DFT results

SrTiO3 (#148), under biaxial strain of +3% in the (10-10) plane by HSE06 -> computed smallest direct gap 5.280 eV; vs measured: unstrained SrTiO3 (Pm-3m): smallest direct gap = 3.74 eV (photoelectrolysis quantum efficiency)
BaPdAgIn (R3m) by PBEsol -> density of states within about 0.2 eV of the Fermi level 0.573 states/eV per atom, mean Fermi velocity 5.567 10⁵ m/s, shear modulus (Hill average) 20.51 GPa, Young's modulus (Hill average) 53.90 GPa, elastic constant C11 103.7 GPa, elastic constant C12 51.70 GPa
Ag2Ga3Al3 (#155) by r²SCAN+SOC -> energy of formation 0.1 eV/atom
LaPd4Zn (Cmmm) by HSE06 -> energy of formation -0.9 eV/atom
Ba3SiO5 (#215) by PBEsol -> Poisson's ratio (Hill average) 0.334, longitudinal speed of sound in a polycrystal 4.805 km/s, transverse speed of sound in a polycrystal 2.398 km/s, elastic Debye temperature 305.9 K
CaY3Pt4Zn2 (#5), in the unit cell of CaY3Pt4Cd2 by GAM -> computed band gap 0.0 eV
InAl3Sb4 (#156), under biaxial strain of +2% in the (11-20) plane by PET-OMat-S (machine-learned potential) -> energy relative to the unstrained cell 6.982 meV/atom, mean in-plane stress, positive in tension 1.741 GPa
Al4P2AsSb (R3m) by LDA -> computed band gap 0.2 eV
CaCd5As4 (P-3m1), on the lattice of CaMg5As4 by PBEsol -> density of states within about 0.2 eV of the Fermi level 0.156 states/eV per atom
Sc2GeTe (R-3m) by PET-OMat-S (machine-learned potential) (remark: without LO-TO splitting) -> top optical phonon 243 cm-1
V3Al (#123) by HSE03 -> volume 14 Å³/atom
LiAg3TiSeS3 (#160) by r2SCAN -> density 4.304 g/cm³, mean distance to the nearest neighbour 2.453 Å, lattice constant a 8.434 Å, lattice constant c 10.40 Å, mean distance from Se to its 5 nearest neighbours 2.647 Å, mean distance from S to its 5 nearest neighbours 2.521 Å
RbSiH2 (C2) by r²SCAN+D3(BJ)-ATM -> volume 23 Å³/atom
Zn2HgPI3 (#6) by r²SCAN+SOC -> energy of formation -0.6 eV/atom
ZrNi2Si2 (#139), under biaxial strain of +2.4% in the (001) plane by PBEsol (remark: without LO-TO splitting) -> top optical phonon 490 cm-1
CdIr2Sn2 (#164) by HISS -> density of states within about 0.2 eV of the Fermi level 0.283 states/eV per atom
RbGaAsH (#156), in the unit cell of RbAlAsH by evGW@r²SCAN -> computed band gap 2.2 eV
KRbAl2Te4 (P2/m) by r2SCAN -> volume 37 Å³/atom
CdHg2Se2Te (#36) by r2SCAN -> volume 31 Å³/atom
CsKH2O2 (#1) by HSE06 -> computed band gap 5.1 eV
In2Te5 (#87) by PBEsol -> mean electron mass 0.30 m_e
Sc3GeSe2 (Immm), +3% uniaxial strain along [100] by rSCAN -> computed band gap 0.0 eV
Mg3Sc4Zr (#123) by HISS -> density of states within about 0.2 eV of the Fermi level 0.591 states/eV per atom
CdSe (#160) by r2SCAN -> lowest optical phonon at the zone centre (negative if imaginary) 21.32 cm⁻¹